DFT results

Ba3In2Bi4 (space group C2/m), +1.5% uniaxial strain along [001], other dimensions held; r2SCAN; average nearest-neighbour interatomic distance 3.210 Å; minimum first-shell coordination distance d_min of In 2.971 Å; longest In–X distance (X = first-shell neighbor) 3.098 Å
CoAl6 (space group R-3m), spins alternating (11-20) planes; r2SCAN; density of electronic states g(E) within roughly 0.4 eV on either side of the Fermi level 0.453 states/eV per atom; largest local spin magnetic moment μ_spin 0.793 Bohr magnetons
In3AlP3As (space group Cm), +1.2% biaxial strain in the (010) plane; r2SCAN+D3(BJ); electron effective mass m* 0.09 m_0
PbMnWO6 (space group P312); PBEsol; incompressibility 107 GPa
Y2Se3 (space group P-3m1); MS0; calculated direct gap Eg,dir 2.183 eV
Y2SnN (space group P63/mmc); PBEsol; incompressibility 101 GPa
HfSc3Ru6Ni2 (space group R3m); PET-OMat-S (machine-learned potential); C44 64.36 GPa; Voigt-Reuss-Hill Poisson ratio ν_VRH 0.347; polycrystalline longitudinal sound velocity 5.441 km s⁻¹; transverse sound velocity vt of the polycrystalline aggregate 2.637 km s⁻¹; elastic Debye temperature θD 352.4 K
VTe2 (space group P63mc), +2.25% biaxial strain in the (0001) plane, other dimensions held; rev-vdW-DF2; average nearest-neighbour interatomic distance 2.713 Å; minimum first-shell coordination distance d_min of Te 2.712 Å; longest Te–X distance (X = first-shell neighbor) 2.716 Å